Computed values

| Crystal | Space group | Functional | Net moment [μB per atom] |
|---|---|---|---|
| MgPdO$_3$ | P$\bar{3}$1c | r²SCAN+rVV10 | 0.00 |
| BiAl2S4 | P4/nnc | DFT (r2SCAN) | 0.00 |
| Cr$_2$O$_5$ | C2/c | DFT (r2SCAN) | 0.29 |
| K$_2$HgCd$_3$Te$_5$ | P$\bar{1}$ | DFT (r2SCAN) | 0.00 |
| CuSeCl$_5$ | C2 | r²SCAN+U+rVV10 | 0.00 |
| Zn$_2$BeTe$_2$Se | Cmc2$_1$ | r²SCAN+rVV10 | 0.00 |
| YNi$_2$B$_2$C | I4/mmm | DFT (r2SCAN) | 0.00 |
| β-PtO2 | Pnnm | DFT (r2SCAN) | 0.00 |
| double perovskite La$_2$MgGeO$_6$ | - | DFT (r2SCAN) | 0.00 |
| Cu2In3Al | P-4m2 | DFT (r2SCAN) | 0.00 |
| Mg14GeO13 | R-3m | DFT (r2SCAN) | 0.00 |
| WN$_2$ | P$\bar{6}$m2 | DFT (r2SCAN) | 0.00 |